DFT results

[r2SCAN] Eu2HFCl2 (P21/m), 2 + 2 superlattice: V/N = 18.9 A^3/atom
[PBEsol] NaScS2 (P3m1): V/N = 19.8 A^3/atom
[PBEsol] TiVN2 (R-3m), 1 + 1 superlattice: average DOS within approximately ±0.4 eV of the Fermi level = 0.567 states/eV per atom
[r2SCAN] Co2NiPdSi4 (P1), 2 + 2 superlattice: formation energy per atom = -0.38 eV per atom
[r2SCAN] Pd2AgHg (P4/mmm): V/N = 16.8 A^3/atom
[MS0] ordered Si0.5Ge0.5O2 (P2221), 2 + 2 superlattice: calculated bandgap energy = 5.15 eV
[r2SCAN] ordered Hf0.5Zr0.5NiSi2 (P4mm): crystallographic density Dx = 6.922 g/cm^3, mean nearest-neighbour distance = 2.485 Å, a-axis lattice constant = 3.676 Å, cell length c = 8.865 Å, Si–neighbour distance averaged over the 4 closest atoms = 2.442 Å
[optB88-vdW] YLuAg2Te4 (P-3m1), 2 + 2 superlattice: calculated bandgap energy = 0.60 eV
[HSE06] HfTiSe3 (P21/m): calculated bandgap energy = 0.00 eV
[LDA] Ta4ReWMn2 (Pmm2): average DOS within approximately ±0.4 eV of the Fermi level = 0.512 states/eV per atom
[MS-B86bl] Hf2GaB (R3m): calculated bandgap energy = 0.00 eV
[PBEsol] Fe2PtNi3 (P4/mmm): formation energy per atom = -0.03 eV per atom
[r2SCAN] Rb2Cd2SbBi (P4mm): a-axis lattice constant = 4.959 Å, cell length c = 8.647 Å, crystallographic density Dx = 5.673 g/cm^3, mean nearest-neighbour distance = 3.245 Å, Rb–neighbour distance averaged over the 9 closest atoms = 3.801 Å
[HSE03] InSb2Se, sheet, two layers, parallel, Sb over Se: average DOS within approximately ±0.2 eV of the Fermi level = 0.402 states/eV per atom
[r2SCAN] TaFe2Ni2Zn (P-4m2), 2 + 2 superlattice (remark: doubtful): M_orb for the most magnetic atomic species = 0.056 Bohr magnetons
[SCAN] KTaO3 (Pm-3m): effective mass of electrons = 0.41 m_e [measured: electron mass = 0.5 m_e (density-of-states, degenerate n-type, Schottky barrier tunnelling)]
[PBEsol] LaBr2I (P21/m): Debye temperature derived from elastic moduli = 174.2 K
[PET-OMat-S (machine-learned potential)] Mo2CoCu (Pmm2): formation energy per atom = 0.15 eV per atom
[PBEsol+DMFT] Cs2MnCdBr6 (P-3m1), 1 + 1 superlattice: largest lasting magnetic moment of any d shell in the paramagnetic regime = 4.871 Bohr magnetons, maximum short-time (τ = 0) d-shell moment = 4.884 Bohr magnetons
[vdW-DF2] FeCo4ZnGa2 (P4/mmm): calculated bandgap energy = 0.00 eV
[mBEEF] TaNbCo3Ru (P2/m), 1 + 1 superlattice (remark: doubtful): magnetic moment per atom = 0.79 Bohr magnetons per atom
[WC] Ag2SnAsP (P2/m), 1 + 1 superlattice: calculated bandgap energy = 0.00 eV
[r2SCAN] SnPbSb2O4ICl (Amm2), 1 + 1 superlattice: V/N = 21.0 A^3/atom
[r2SCAN] NiSiGe (P4/mmm), 2 + 2 superlattice: V/N = 14.2 A^3/atom
[MACE-MPA-0 (machine-learned potential)] Hf2Sc2IrNi2Zn (R3m), 4 + 4 superlattice: V/N = 17.1 A^3/atom
[PET-OMat-S (machine-learned potential)] PdPtSi (P4/nmm), 1 + 1 superlattice: bulk modulus B0 = 172 GPa
[HSE06] CsRbCaMgSb2 (Pmm2), 1 + 1 superlattice: effective mass of electrons = 0.18 m_e
[r2SCAN+D3(BJ)] ordered HfSnSSe2.5Te0.5 (P3m1), 4 + 4 superlattice: formation energy per atom = -0.99 eV per atom
[v2-sregTM] CaAg2 (P6/mmm): average DOS within approximately ±0.4 eV of the Fermi level = 0.406 states/eV per atom
[MACE-MPA-0 (machine-learned potential)] MnVRh2 (P4/mmm), 2 + 2 superlattice (remark: not the ground state): formation energy per atom = -0.27 eV per atom
[PET-OMAD-S+D3(BJ) (machine-learned potential)] InBiTe2 (R-3m): formation energy per atom = -0.22 eV per atom
[PET-OMat-S (machine-learned potential)] TaCo2Al (Fm-3m): arithmetic mean of the Voigt and Reuss shear moduli = 94.83 GPa, Hill-averaged Young's modulus = 245.2 GPa, elastic modulus C11 = 292.4 GPa, elastic modulus C12 = 149.5 GPa, elastic modulus C44 = 114.6 GPa, Poisson's ratio (Hill) = 0.293